With r²SCAN, we obtain for the (1 0 0) surface plane of Ge10Ir4Lu5 [P4/mbm] a surface energy per unit area of 1.4 J/m².
With r²SCAN, we obtain for the (1 1 1) surface plane of S24Sc4Zr9 [C2/m] a surface energy per unit area of 0.4 J/m².
With r²SCAN, we obtain for the (0 1 0) surface plane of BrO7Ta3 [Cmcm] a surface energy per unit area of 0.0 J/m².
With r²SCAN, we obtain for the (1 1 8) surface plane of Al10Si2Sr3 [I4/mmm] a surface energy per unit area of 0.8 J/m².
Calculations on the (110) surface of AlF3 [Fd-3m] with r²SCAN yield a surface energy per unit area of 0.9 J/m².
With r2SCAN+rVV10, we obtain for the (10-10) surface plane of CdN6Sn3Zn2 [P31m] a surface energy per unit area of 1.9 J/m².
Calculations on the (0 1 3) surface plane of CuHfInS4 [Imma] with r2SCAN+rVV10 (remark: may be polar) yield a surface energy per unit area of 0.7 J/m².
Calculations on the (0 1 3) surface plane of BiPd2RhTe2 [Pnma] with PBEsol yield a surface energy per unit area of 0.7 J/m².
With r²SCAN, we obtain for the (001) surface of LiAuO2 [P42/mmc] (remark: may be polar) a surface energy per unit area of 2.2 J/m².
With r2SCAN+D4, we obtain for the (01-18) surface of Sb8Te3 [R-3m] a surface energy per unit area of 0.4 J/m².
Calculations on the (010) surface of Ca3SnO3Te [Pmn21] with r²SCAN yield a surface energy per unit area of 0.1 J/m².
Calculations on the (10-10) surface plane of AlGa2Ni3 [P-6m2] (ISPIN = 1) with r²SCAN yield a surface energy per unit area of 1.7 J/m².
With r²SCAN, we obtain for the (103) surface of Li2Ga2SiTe2S4 [I-42d] a surface energy per unit area of 0.4 J/m².
With r²SCAN, we obtain for the (2 0 1) surface plane of CoTc3 [Pmmn] a surface energy per unit area of 2.9 J/m².
With r²SCAN, we obtain for the (112) surface of YNiP2 [I-4m2] (no spin) a surface energy per unit area of 1.3 J/m².
Calculations on the (10-14) surface plane of BaCaMgMoO6 [R3] with r²SCAN yield a surface energy per unit area of 1.2 J/m².
Calculations on the (0 1 0) surface plane of B5CdO10Tl [P2_1/c] with r²SCAN yield a surface energy per unit area of 0.8 J/m².
Calculations on the (10-11) surface of Pd4Sn [R-3m] with r²SCAN yield a surface energy per unit area of 1.4 J/m².
With r2SCAN+rVV10, we obtain for the (0001) surface plane of S3ScSi [R-3] a surface energy per unit area of 0.1 J/m².
Calculations on the (1 1 3) surface plane of CaBe2Ge2-type Ir2Si2Tb with r²SCAN yield a surface energy per unit area of 1.9 J/m².
Calculations on the (10-10) surface plane of copper(I) perrhenate (CuReO4) [P3_121] with r²SCAN (remark: perhaps lowered by a distortion) yield a surface energy per unit area of 0.2 J/m².
Calculations on the (1 0 2) surface plane of As2Br2Cd2Si [I-42d] with r2SCAN+rVV10 yield a surface energy per unit area of 0.5 J/m².
Calculations on the (2 2 1) surface plane of hafnium dinitride (HfN2) [Pa-3] with r²SCAN (remark: perhaps lowered by a distortion) yield a surface energy per unit area of 1.2 J/m².
With r2SCAN+rVV10, we obtain for the (4 0 -1) surface plane of Bi3S2Se2 [C2/m] a surface energy per unit area of 0.3 J/m².
With r2SCAN+rVV10, we obtain for the (0 1 0) surface plane of BGa2Li3O6 [Cmc2_1] (alternate slab termination) a surface energy per unit area of 0.8 J/m².
Calculations on the (0 0 1) surface plane of tetragonal cupric chromite [I4_1/amd] with r2SCAN+U (remark: may be polar) yield a surface energy per unit area of 1.3 J/m².
Calculations on the (21-31) surface plane of ScSn2 [P6_222] with r²SCAN yield a surface energy per unit area of 0.8 J/m².
With r2SCAN+rVV10, we obtain for the (13-41) surface plane of In7Te10 [R32] (remark: perhaps lowered by a distortion) a surface energy per unit area of 0.4 J/m².
With PBEsol, we obtain for the (0 1 0) surface plane of Cd3Nb4O14Zn [C2] (remark: may be polar) a surface energy per unit area of 1.1 J/m².
With r²SCAN, we obtain for the (1 1 0) surface plane of bismuth sesquioxide (Bi2O3) [Pbcn] a surface energy per unit area of 0.2 J/m².
Calculations on the (10-13) surface of Ti3AlB4N2 [P63/mmc] with r²SCAN yield a surface energy per unit area of 3.0 J/m².
With r²SCAN, we obtain for the (10-13) surface plane of Ga2Se4Ti [P3m1] (remark: may be polar) a surface energy per unit area of 0.6 J/m².